Computed values

- cotunnite-type calcium fluoride, (010)-oriented surface, 7.3 Å thick film: PBE+D3(BJ) CBM depth below vacuum 1.4 eV
- GaAlO3 (R-3), (0001) surface, 4.5 Å film: WC CBM depth below vacuum 3.2 eV
- 1T-hafnium disulfide, two-dimensional structure, 3 monolayers: r²SCAN CBM depth below vacuum 5.2 eV
- Al2PAs (R3m), (11-20) surface, 7.9 Å film: r²SCAN CBM depth below vacuum 4.3 eV
- Se2SiO6 (P21/c), (010) surface, 6.5 Å film: PBEsol CBM depth below vacuum 4.5 eV
- anatase-type SnO2 (I41/amd), (001) surface, 5.2 Å film: HSE06 (remark: doubtful: the step to a band edge, which was taken from another method's bands, may not hold here) CBM depth below vacuum 6.7 eV; vs experiment: SnO2 (P42/mnm): electron affinity 4.8 eV
- InAl3N4 (P3m1), (11-20)-oriented surface, 6.4 Å thick film: HSE06@PBE CBM depth below vacuum 3.6 eV
- Sn2Ge2Se3Te (Pm), two-dimensional structure, layer number N = 1: optB88-vdW (remark: doubtful) CBM depth below vacuum 3.5 eV
- MgO (magnesium oxide), (001)-oriented surface, 8.5 Å thick film: PBE+D3(BJ) CBM depth below vacuum 1.7 eV; vs experiment: MgO (Fm-3m): electron affinity 1 eV
- rutile titanium dioxide, (100)-oriented surface, 6.9 Å thick film: PBEsol CBM depth below vacuum 5.7 eV; vs experiment: TiO2 (rutile, P42/mnm): electron affinity 3.9 eV (approximate)
- Sc2SeTe2 (P-6m2), (11-20)-oriented surface, 4.4 Å thick film: PBE CBM depth below vacuum 4.6 eV
- Mg2Ge3O8, (100)-cut slab, ≈10-Å-thick layer with the outermost Mg substituted by Zn, indices in the ordered crystal's lattice basis: PBEsol CBM depth below vacuum 3.7 eV
- LiInS2 (lithium thioindate), (11-20)-cut slab, ≈8-Å-thick layer with the outermost S substituted by O, indices in the ordered crystal's lattice basis: PBEsol CBM depth below vacuum 3.4 eV
- NaCuSe (P4/nmm), (100) surface, 8.1 Å film: revPBE CBM depth below vacuum 2.9 eV
- AlN (aluminum nitride) (F-43m), (110)-oriented surface, 9.3 Å thick film: MS2 CBM depth below vacuum 2.8 eV; vs experiment: AlN (wurtzite, P63mc): electron affinity 1.9 eV (298 K)
- CaZrS3 (Pnma), (010) surface, 7.4 Å film: HSE06@PBE CBM depth below vacuum 3.6 eV